First-principles data

Fr$_{4}$ZnSb$_{2}$ (space group R$\bar{3}$m)
functional: HISS+SOC
computed energy band gap: 1.08 eV

GaPV$_{2}$O$_{8}$ (space group C2/m)
functional: r²SCAN
E$_{form}$: -2.14 eV per atom

ordered Cs$_{0.5}$Rb$_{0.5}$NaSe (space group P4mm)
functional: LDA
remark: doubtful: it includes the strain energy of another functional's geometry
E$_{form}$: -1.13 eV per atom

ordered BaHf$_{0.5}$Zr$_{0.5}$O$_{3}$ (space group Fm$\bar{3}$m), under biaxial strain of -2% in the (001) plane
functional: BEEF-vdW
V/N: 14.6 Å³/atom

TiMoInC (space group P6$_{3}$mc)
functional: r²SCAN
E$_{form}$: -0.51 eV per atom

ordered BaZrAs$_{0.5}$P$_{0.5}$ (space group Imma)
functional: HSE03
V/N: 32.5 Å³/atom

TlAlPAs (space group P3m1)
functional: PBEsol
computed energy band gap: 0.00 eV

BaPtZn$_{2}$Ga (space group I4mm)
functional: PET-OMat-S (machine-learned potential)
shear modulus (VRH average): 13.82 GPa
VRH Young's modulus: 38.23 GPa
elastic constant C$_{11}$: 78.57 GPa
elastic constant C$_{12}$: 28.39 GPa
elastic constant C$_{13}$: 53.84 GPa
elastic constant C$_{33}$: 71.23 GPa

La4GePTe2 (space group P2/m)
functional: HSE06
N(E) within ~0.4 eV of E$_{F}$: 0.278 states/eV per atom
shear modulus (VRH average): 37.00 GPa
VRH Young's modulus: 92.61 GPa
ν$_{VRH}$: 0.251
longitudinal wave velocity of the polycrystalline aggregate: 4.300 km s⁻¹
transverse sound velocity v$_{t}$ of the polycrystalline aggregate: 2.478 km s⁻¹

ordered Li$_{0.5}$Rb$_{0.5}$NaSe (space group P4mm)
functional: HSE06
computed energy band gap: 2.58 eV

WMnIrRh (space group I$\bar{4}$m2)
functional: PET-OMat-S (machine-learned potential)
remark: not the ground state
bulk modulus B$_{0}$: 187 GPa

ordered Ge$_{0.125}$Si$_{0.875}$ (space group P$\bar{4}$m2), [001] axis strained uniaxially by -1.5%
functional: GFN1-xTB (tight binding)
V/N: 22.1 Å³/atom

Au2AgCu (space group Immm)
functional: HSE06
remark: without LO-TO splitting
maximum zone-center phonon frequency (no LO-TO splitting): 168 1/cm

Ba2N2H (space group C2/c)
functional: PBEsol
N(E) within ~0.2 eV of E$_{F}$: 0.411 states/eV per atom
shear modulus (VRH average): 16.93 GPa
VRH Young's modulus: 43.56 GPa
ν$_{VRH}$: 0.287
longitudinal wave velocity of the polycrystalline aggregate: 3.337 km s⁻¹
transverse sound velocity v$_{t}$ of the polycrystalline aggregate: 1.825 km s⁻¹

BaRh$_{2}$Sb$_{2}$ (space group I4/mmm)
functional: TM
N(E) within ~0.2 eV of E$_{F}$: 0.708 states/eV per atom

SrZrSO$_{6}$ (space group P312)
functional: r²SCAN
frequency of the lowest Γ-point optical mode (negative values denote imaginary frequencies): 52.60 1/cm
mean clamped-ion dielectric constant: 3.475
directionally averaged long-wavelength refractive index: 1.864
birefringence (n$_{e}$ − n$_{o}$): -0.235

SrV$_{2}$PdSe$_{8}$ (space group P$\bar{3}$)
functional: SOGGA11
remark: doubtful: the gap is so narrow that the bands may be inverted
electron effective mass: 0.55 m_0

Mo6PtIr (space group Pm-3)
functional: PET-OMAD-S (machine-learned potential)
remark: without LO-TO splitting
maximum zone-center phonon frequency (no LO-TO splitting): 255 1/cm

NaClF$_{2}$ (space group P6$_{3}$/mmc)
functional: PBEsol
computed lowest direct band-gap energy E$_{dir}$: 2.352 eV

Ga$_{4}$GeO$_{4}$ (space group I$\bar{4}$)
functional: SevenNet-l3i5 (machine-learned potential)
bulk modulus B$_{0}$: 66 GPa

Cs$_{2}$NaInBr$_{2}$Cl$_{4}$ (space group I4/mmm)
functional: PBEsol
static relative permittivity: 10.5

tetragonal copper nitroprusside (FeCuC$_{5}$N$_{6}$O)
functional: r²SCAN
frequency of the lowest Γ-point optical mode (negative values denote imaginary frequencies): 10.38 1/cm

HfTa$_{3}$Nb$_{2}$C$_{6}$ (space group P3m1)
functional: PBEsol
N(E) within ~0.4 eV of E$_{F}$: 0.308 states/eV per atom
shear modulus (VRH average): 225.1 GPa
VRH Young's modulus: 547.0 GPa
elastic constant C$_{11}$: 605.3 GPa
elastic constant C$_{12}$: 157.9 GPa
elastic constant C$_{13}$: 195.9 GPa

CuBTeSe (space group Cc)
functional: HSE06
bulk modulus B$_{0}$: 82 GPa